At the r²SCAN level, FeRu$_2$Pd (No. 187) shows an incompressibility of 235 GPa. According to r²SCAN, Li$_5$Fe$_2$N$_4$ (No. 23) has an incompressibility of 91 GPa. According to GGA-PBEsol, Na$_2$FeN$_2$ (No. 72) has a maximum local magnetic moment of 1.27 μB, a saturation magnetization of 0.00 T, an abs(P(E$_F$)) of 0.00 % and an energy of the lowest non-ferromagnetic order relative to the ferromagnetic state of -34 meV per magnetic atom. According to r²SCAN+rVV10, Cs3Sb2Sm (P-43m) has a ΔE$_f$ of -0.57 eV atom⁻¹. According to r²SCAN, Ta$_4$Nb$_2$C$_5$ (No. 12) has a modulus of elasticity in shear of 179 GPa and an elastic modulus of 440 GPa. At the r²SCAN level, TiGe$_5$ (No. 12) shows a net magnetic moment μ of 0.00 Bohr magnetons per atom. At the r²SCANh level, Cu3RuO4 (P-1) shows a theoretical lowest direct bandgap of 1.24 eV and a ρ$_{calc}$ of 6.23 g/cm3. According to r²SCAN, LiMn$_2$Al (No. 216) has a ρ$_{calc}$ of 4.26 g/cm3, a ΔE vs. competing phases of 3 meV atom⁻¹, an E$_{coh}$ of 3.08 eV atom⁻¹ and a DOS at the Fermi level of 0.40 per eV per atom.